crystal  space group  system  theory  remark  result  experiment
wurtzite CdSe  -  -  r²SCAN  -  hole conductivity effective mass (directional harmonic mean) 0.271 m₀  hole mass 0.6 m_e (density-of-states)
3C-SiC  #216  (001) in-plane biaxial strain of +0.5%  GFN1-xTB (tight binding)  -  hole conductivity effective mass (directional harmonic mean) 0.724 m₀; energy difference ΔE with respect to the unstrained lattice 0.615 meV per atom; average in-plane stress (σxx + σyy)/2 (tensile > 0) 1.741 GPa  unstrained SiC (3C, F-43m): hole mass 0.45 m_e
rock-salt SrO  -  -  PBEsol+D3(BJ)  doubtful  hole conductivity effective mass (directional harmonic mean) 0.810 m₀  -
PbBrCl  P4/nmm  -  GGA-PBE  -  hole conductivity effective mass (directional harmonic mean) 0.706 m₀  -
rhombohedral Cu1 In1 O2  #166  lattice fixed to that of CuRhO2  vdW-DF-cx  doubtful  hole conductivity effective mass (directional harmonic mean) 0.925 m₀  -
tetragonal Be1 S2 Zn1  #115  uniaxial strain ∥ [100]: +0.5%  GGA-PBEsol  -  hole conductivity effective mass (directional harmonic mean) 0.432 m₀; Voigt–Reuss–Hill shear modulus 46.53 GPa; VRH-averaged elastic modulus E 118.5 GPa; energy difference ΔE with respect to the unstrained lattice 0.090 meV per atom; uniaxial normal stress (compression negative) 0.599 GPa  -
antifluorite Li2Te  #225  -  GGA-PBEsol  -  hole conductivity effective mass (directional harmonic mean) 0.453 m₀  -
rhombohedral C1 N1 Na1 O1  #160  under an applied pressure of 5 GPa  r²SCAN  -  hole conductivity effective mass (directional harmonic mean) 1.963 m₀  -
trigonal Ga1 N2 Y1  #156  -  LDA  doubtful  hole conductivity effective mass (directional harmonic mean) 1.582 m₀  -
Na3As-type Na3Sb  -  -  WC  -  hole conductivity effective mass (directional harmonic mean) 0.189 m₀  -
2H-GeC  -  under an applied pressure of 1.5 GPa  GGA-PBEsol  -  hole conductivity effective mass (directional harmonic mean) 0.455 m₀  -
antifluorite Li2Se  -  under an applied pressure of 6 GPa  WC  -  hole conductivity effective mass (directional harmonic mean) 0.524 m₀  -
w-BN  #186  -  GGA-PBEsol  -  hole conductivity effective mass (directional harmonic mean) 0.692 m₀; Voigt–Reuss–Hill shear modulus 388.9 GPa; VRH-averaged elastic modulus E 873.1 GPa; C11 948.7 GPa; C12 139.2 GPa  BN (cubic, F-43m): shear modulus 405 GPa (polycrystal, 298 K, binderless sintered, grain size 2-12 um); BN (hexagonal, P63/mmc): Young's modulus 35 GPa (ceramic, hot-pressed, perpendicular direction)
cubic BAs  F-43m  +3% biaxial strain in the (001) plane  GLLB-SC  -  hole conductivity effective mass (directional harmonic mean) 0.212 m₀  -
MgZnO2  P4/mmm  +2.4% biaxial strain in the (001) plane  PW91  -  hole conductivity effective mass (directional harmonic mean) 0.771 m₀; energy difference ΔE with respect to the unstrained lattice 7.812 meV per atom; average in-plane stress (σxx + σyy)/2 (tensile > 0) 5.204 GPa  -
tetragonal Ga1 In2 P3  #119  lattice fixed to that of In2AlP3  GGA-PBE  -  hole conductivity effective mass (directional harmonic mean) 0.134 m₀  -